Simulation summary

[r2SCAN ΔSCF] monoclinic Ga₂O₃, S(O)-Be(Ga) pair, charge -1, on the Ga site with 4 O at 1.84 to 1.87 Å and the O site with 3 Ga at 1.84 to 1.94 Å, atom: S with 1 Be at 2.13 Å and 2 Ga at 2.25 to 2.26 Å, part of the defect (remark: such values missed their lab check, which had only other elements): S 2p binding energy minus that of sulfur substituting for oxygen in charge state 0 = -1.03 eV, initial-state contribution to the S 2p core-level shift relative to substitutional S on the O site in charge state 0 = -1.03 eV, final-state contribution to the S 2p core-level shift relative to S on the O site in charge state 0 = 0.00 eV
[HISS] In on Si's site near the interface of amorphous SiO2 on amorphous InGaZnO4, 0.9 Å into the amorphous SiO2 from interface 2, at a site bonded to 4 O, Fermi level at the VBM of amorphous InGaZnO4, against tetragonal In and Si (remark: one site in one model; includes a wider rearrangement of the stack; not converged with the cell's size; a hybrid's energy for a metal is a doubtful reference; not checked against measurements): formation energy for a defect charge of +1 = 5.69 eV
[r2SCAN+rVV10] Si₀.₅Ge₀.₅(100) with OH at each dimer's Si site and H at its Ge site, arranged on alternate sides of the dimer row, band of the umbrella of CH3 bonded to Si (3 modes per cell) at the reacting site after the step O-H* + SiMe3(NMe2) → O-SiMe3* + HNMe2, 1.2 nm² per periodic cell (remark: not checked against measurements; one random arrangement of the alloy; the product may have lower forms): absolute IR intensity A per cell (E-field perpendicular to the surface) = 35 km/mol
[RPBE//rev-vdW-DF2] Langmuir–Hinshelwood step H* + Ru(CH₃CH(CH₂)CH₃)Cl(CO)₃* → CH₃CH(CH₃)CH₃* + RuCl(CO)₃* on RuAl(110) (Al/Ru-terminated) (remark: a ligand is bound by another atom than usual; a much lower path may exist): activation energy relative to the separately adsorbed reactants = 1.56 eV
[r2SCAN+rVV10] Ti in place of Ni at the NiAl(110)/2L graphene coincidence interface, one solute per 1.04 nm² of interface, 9:20 surface-cell match, rotation angle 30°, graphene under 0.8% and -1.2% in-plane strain (remark: the same calculation in r2SCAN missed its lab check; an idealized interface, with no sites tried inside the graphene): per-solute change in Griffith work of fracture with the solute retained on the graphene surface (Rice-Wang theory, negative if embrittling) = 4.08 eV, solute-induced change in the work of separation per unit area (solute on the graphene fracture surface) = 0.63 J m-2
[hybrid DFT (HSE06)] W on Ga's site with added H near the interface of amorphous SiO2 on β-Ga2O3(-201), 2.6 Å on the β-Ga₂O₃ side of interface 1 (remark: one site in one model): total spin magnetic moment (q = +2) = 2 Bohr magnetons, largest local magnetic moment by Hirshfeld analysis, on W, charge state +2 = 1.52 Bohr magnetons
[DFT (LDA)] Co solute at the (112̄3)[11̄00] STGB in hcp Ru, substituted for Ru, areal solute concentration 1.21 atoms/nm² (remark: the functionals differ on the solute's moment): moment on the Co solute atom = 0.00 Bohr magnetons
[hybrid DFT (HSE06)] N on Si's site with added H near the interface of nitrided SiO2 on Si(001), 4.2 Å deep in Si, measured from interface 1 (remark: one site in one model; not checked against measurements): H binding energy for a Fermi level at the top of the Si valence band, measured from interstitial H lying 8.6 Å into the Si (positive means bound) = 1.73 eV, Eb (relative to H_i at 8.6 Å depth in Si, EF = EV + Eg/2 of Si, positive if bound) = 2.35 eV, energy released on capture of an interstitial H atom from 8.6 Å inside the Si (EC − EF = 0 in Si) = 2.05 eV
[HSE06 on r2SCAN geometries] amorphous In-Zn-O with In:Zn = 2:1, O atom (bonded to 4 In; 2.88 Å from the defect) at an O vacancy holding one H (charge +1; as H on metal; the missing O was bonded to 3 In; nearest metals In at 2.0 Å, In at 2.3 Å, In at 2.4 Å, In at 3.1 Å and In at 3.2 Å) (remark: such values missed their lab check; a learned potential made the glass; the structure isn't a minimum in HSE06): electric quadrupole coupling constant C_Q of the O-17 nucleus = -2.85 MHz
[HSE06 on r2SCAN geometries] amorphous phase of In-Ga-Zn-O with 3:2:1 cation stoichiometry, Zn atom (bonded to 4 O; to 5 O without the defect; 2.50 Å from the defect) at an O vacancy with one H 2.3 Å away (charge -1; as H on metal; the missing O was bonded to 2 In and 2 Ga; the metals nearest to the vacant site are In at 1.8 Å, Ga at 2.2 Å, In at 2.4 Å, Ga at 2.4 Å and In at 2.8 Å) (remark: such values missed their lab check; a learned potential made the glass; metals trap two of the electrons, and in HSE06 such forms are almost never as stable as charge +1): ⁶⁷Zn NMR quadrupolar coupling parameter C_Q = 19.4 MHz
[DFT (r2SCAN)] H_O (one H in an O vacancy) in amorphous In₂O₃, modelled in 150-atom cells, In–H–In bridge in charge state 0, bonds of 1.86 and 1.96 Å, min. H···O separation 2.43 Å (remark: a learned potential made the glass): Bader charge of H = -0.48 e
[LAK on r2SCAN geometries] amorphous In-Zn-O with In:Zn = 1:1, H atom (neighbours In at 1.79 Å (which has 5 O); nearest O at 2.86 and 2.91 Å) at interstitial H (charge -1; as H on metal; nearest metals In at 1.8 Å, Zn at 2.6 Å, In at 3.1 Å, Zn at 3.1 Å and Zn at 3.1 Å) (remark: such values missed their lab check, which had only other elements; a learned potential made the glass; usually not the lowest form at this charge): ²H QCC (C_Q) = 0.053 MHz, asymmetry parameter η of the electric field gradient tensor = 0.03